Calculated properties

Q: What does r2SCAN meta-GGA give for the (10-10) surface of ThRhSn (space group P-62m) (ending in half a plane of ThRhSn over Sn)?
A: The vacuum work function is 3.84 eV.

Q: What does r²SCAN with HSE06 band edges give for F on the Se site (F(Se)) in pyrite-type iron diselenide?
A: The zero-phonon line (ZPL) for hole capture at q = 0 is 1.23 eV, the reorganisation energy λ for hole capture by a centre of charge 0 is 0.14 eV, the average phonon energy ⟨ħω⟩ for hole trapping at a defect of charge 0 is 30 meV, the lower bound on the Huang–Rhys factor S for hole capture in charge state 0 is 4.7, the classical barrier for nonradiative hole capture in charge state 0 is 2.14 eV and the luminescence band maximum for radiative capture of a hole by the defect with charge 0 is 1.09 eV.

Task: estimate the HSE06 hybrid DFT result for the P-Sb pair (P(Ge)–Sb(Si)) in zinc-blende Si0.5Ge0.5 (an ordered alloy) (remark: P_Ge–Sb_Si(+2) can rearrange into a lower defect).
Answer: binding energy E_b ((P(Ge)-Sb(Si))⁺² formed from P(Ge)⁺¹ + Sb(Si)⁺¹, > 0 is attractive) -0.53 eV

Task: estimate the HSE06 hybrid DFT result for P on Si's site in Cu2MgSiSeS3 (space group Cm) (remark: further charges may be stable).
Answer: (+1/-1) thermodynamic transition level above the valence band edge 1.61 eV, (+1/-1) thermodynamic transition level below the conduction band edge 1.07 eV, (-1/-2) thermodynamic transition level above the valence band edge 2.49 eV, (-1/-2) thermodynamic transition level below the conduction band edge 0.20 eV, (-2/-3) thermodynamic transition level above the valence band edge 2.51 eV and (-2/-3) thermodynamic transition level below the conduction band edge 0.18 eV

Q: What does HSE06 hybrid DFT give for a Ta vacancy (V(Ta)) in Sr2InTaO6 (space group C2/m, #12)?
A: The (-3/-5) thermodynamic transition level above the valence band edge is 2.33 eV and the (-3/-5) thermodynamic transition level below the conduction band edge is 3.39 eV.

Q: What does r2SCAN meta-GGA give for the Na3SbO3(310) surface (space group I-43m, #217) (top layer Na (out of NaO), then Na (out of NaO), O (out of NaO), O (out of NaO), half a plane of Na2O2, Sb (out of NaSb), Na (out of NaO), O (out of NaO) and Sb, from the bulk band edges)?
A: The E_vac − E_CBM is 0.75 eV.

Task: estimate the r²SCAN+rVV10 result for the Sr5Cd2Sb5F(001) surface (space group Cmcm, #63) (top layer half a plane of Sr, then Sb).
Answer: vacuum work function 3.44 eV

Task: estimate the r²SCAN+rVV10 with HSE06 band edges result for Co on the Mg site (Co(Mg)) in ordered KMgAs0.5P0.5 (space group P4mm, #99).
Answer: zero-phonon line (ZPL) for hole capture at q = -1 1.71 eV, reorganisation energy λ for hole capture by a centre of charge -1 0.33 eV, average phonon energy ⟨ħω⟩ for hole trapping at a defect of charge -1 26 meV, lower bound on the Huang–Rhys factor S for hole capture in charge state -1 12.7, classical barrier for nonradiative hole capture in charge state -1 1.42 eV and luminescence band maximum for radiative capture of a hole by the defect with charge -1 1.38 eV

Q: What does r2SCAN meta-GGA give for a random alloy of Mg0.25Zn0.75SiN2 (space group Pna21)?
A: The ΔE_mix is -0.7 meV atom⁻¹, the symmetric Margules parameter W is -0.015 eV per shared site, the D_calc is 4.46 g/cm³ and the (V − V_Vegard)/V_Vegard is 0.0 %.

Q: What does HSE06 hybrid DFT give for the pyroxene-type BiGaO3(012) surface (top layer 2 O, then BiGa, from the bulk band edges)?
A: The E_vac − E_CBM is 3.91 eV.

Task: estimate the HSE06 hybrid DFT result for the Hf-N pair (Hf(Al)–N(O)) in rhombohedral perovskite lanthanum aluminate.
Answer: binding energy E_b ((Hf(Al)-N(O))⁺² formed from Hf(Al)⁺¹ + N(O)⁺¹, > 0 is attractive) 0.02 eV and binding energy E_b ((Hf(Al)-N(O))⁰ formed from Hf(Al)⁺¹ + N(O)⁻¹, > 0 is attractive) 0.44 eV

Task: estimate the r2SCAN meta-GGA result for the Gd3CuO6(01-1) surface (space group P-1, #2) (top layer half a plane of CuO2, then GdO, from the bulk band edges).
Answer: VBM depth below vacuum 6.08 eV

Task: estimate the r2SCAN meta-GGA result for N on O's site next to a vacancy of O in Si2N2O (space group Cmc21) (remark: at or just beyond a band edge in HSE06).
Answer: (-2/-3) thermodynamic transition level above the valence band edge 5.97 eV

Q: What does r2SCAN meta-GGA give for the CuNb3O8(10-2) surface (space group P21/c, #14) (top layer O, then CuO, from the bulk band edges)?
A: The E_vac − E_CBM is 5.59 eV.

Q: What does r²SCAN with HSE06 band edges give for F on the S site (F(S)) in CuGePS (space group R3m, #160) (in the growth that favours it most)?
A: The charge-state +1 formation energy (E_F at the VB maximum) is 0.69 eV and the charge-state -1 formation energy (E_F at the VB maximum) is 1.60 eV.

Q: What does r2SCAN meta-GGA give for the Sr3ZnPtO6(01-12) surface (space group R-3c, #167) (top layer O, then Sr, from the bulk band edges)?
A: The VBM depth below vacuum is 5.04 eV.